First-principles data

| Crystal | Space group | Case | Method | Remark | Result |
|---|---|---|---|---|---|
| BaAu3Si | I4mm | neutral Ba interstitial, 25-atom cell | r2SCAN+SOC | - | density of states within about 0.4 eV of the Fermi energy 0.362 states/eV per atom |
| Zn4Cu7Ni | P-1, No. 2 | Pt at the Cu position (next to 7 Cu, 2 Ni and 3 Zn), 1/14 substitution | DFT-r2SCAN | - | density of states within about 0.4 eV of the Fermi energy 0.347 states/eV per atom |
| Co12Mo2WTi | P-6m2, No. 187 | - | vdW-DF3-opt1 | - | density of states within about 0.4 eV of the Fermi energy 0.934 states/eV per atom |
| NiGe2 | Fm-3m | neutral C interstitial, 24-atom cell | DFT-PBEsol | - | density of states within about 0.4 eV of the Fermi energy 0.401 states/eV per atom |
| Al3GaPt4La2 | P-4m2, No. 115 | neutral Al vacancy (5-fold site), 40-atom supercell | DFT-HSE06 | - | density of states within about 0.4 eV of the Fermi energy 0.549 states/eV per atom |
| LaAu2Zn2 | I4/mmm | Mg substituting for Zn, 1 in 10 | r2SCAN-L | - | density of states within about 0.4 eV of the Fermi energy 0.567 states/eV per atom |
| YLa3Sb4 | Cmmm, No. 65 | Sc at the Y position, 1/4 substitution | DFT-r2SCAN | - | density of states within about 0.4 eV of the Fermi energy 0.120 states/eV per atom |
| ZrAuCu4 | F-43m | neutral Au vacancy, 24-atom cell | r2SCAN+SOC | - | density of states within about 0.4 eV of the Fermi energy 0.459 states/eV per atom |
| MoTa3S6Se2 | Imm2, No. 44 | - | r2SCAN+SOC | - | density of states within about 0.4 eV of the Fermi energy 0.489 states/eV per atom |
| Co10FeMn3 | Pm, No. 6 | - | DFT-r2SCAN | doubtful | density of states within about 0.4 eV of the Fermi energy 0.821 states/eV per atom; spin polarisation in the vicinity of the Fermi level -49.47 %; highest spin magnetic moment among all atomic sites 3.393 μB; mixing enthalpy with respect to R-3m Mn2Co5 and R-3m Fe2Co5 -16.31 meV atom⁻¹ |
| Sc2IrPd3Si4 | C222 | Ag substituting for Pd (4-fold site), 1 in 9 | HSE12s | - | density of states within about 0.4 eV of the Fermi energy 0.340 states/eV per atom |
| Mg2Y3Ag | P4/mmm | neutral Ag vacancy, 24-atom cell | r2SCAN+D3(BJ) | - | density of states within about 0.4 eV of the Fermi energy 0.918 states/eV per atom |
| Sc4Ge2N | I4/mmm | C substituting for N, 1 in 5 | DFT-PBEsol | - | density of states within about 0.4 eV of the Fermi energy 0.600 states/eV per atom |
| GaNi2Pt | I-4m2, No. 119 | - | DFT-PBEsol | - | density of states within about 0.4 eV of the Fermi energy 1.180 states/eV per atom |
| TiHfTe4 | P2/m, No. 10 | In at the Hf position, 1/4 substitution | HSE06+D3(BJ) | - | density of states within about 0.4 eV of the Fermi energy 0.217 states/eV per atom |
| AlCr3Hf2 | R-3m, No. 166 | Zn at the Al position, 1/4 substitution | SOGGA | - | density of states within about 0.4 eV of the Fermi energy 1.085 states/eV per atom |
| L12 Fe3Ge | - | Bi at the Fe position, with 8.33% bismuth | DFT (LDA) | - | density of states within about 0.4 eV of the Fermi energy 0.889 states/eV per atom; spin polarisation in the vicinity of the Fermi level -42.48 %; net magnetic moment of the simulation cell (spin only) 27.54 μB; highest spin magnetic moment among all atomic sites 2.644 μB |
| NiRh7 | Fm-3m, No. 225 | Cu at the Ni position, 1/4 substitution | HSEsol | - | density of states within about 0.4 eV of the Fermi energy 0.782 states/eV per atom; spin polarisation in the vicinity of the Fermi level -13.03 %; net magnetic moment of the simulation cell (spin only) 10.5 μB; highest spin magnetic moment among all atomic sites 1.347 μB |
| Sr2Ag3ZnAl4 | C222 | Li substituting for Ag (4-fold site), 1 in 9 | DFT-HSE06 | - | density of states within about 0.4 eV of the Fermi energy 0.382 states/eV per atom |
| NbTiPb2O6 | P4/mmm, No. 123 | - | DFT-PBEsol | - | density of states within about 0.4 eV of the Fermi energy 0.270 states/eV per atom |
| Al6Co5Pt | Cmmm, No. 65 | - | HISS | - | density of states within about 0.4 eV of the Fermi energy 0.252 states/eV per atom; spin polarisation in the vicinity of the Fermi level -18.47 %; highest spin magnetic moment among all atomic sites 1.479 μB |
| Cu6AgPt | P4/mmm, No. 123 | neutral Pt-on-Ag antisite defect, 32-atom supercell | DFT-r2SCAN | - | density of states within about 0.4 eV of the Fermi energy 0.287 states/eV per atom |
| Ga6NiCa | P4/mmm, No. 123 | - | HSEsol | doubtful: the average over energy may be far from the value at the Fermi level itself, and can even change the other way | density of states within about 0.4 eV of the Fermi energy 0.228 states/eV per atom |
| Zr2NbMoS8 | Imm2 | neutral S vacancy (site 1 of 4), 24-atom cell | DFT-HSE06 | - | density of states within about 0.4 eV of the Fermi energy 0.312 states/eV per atom |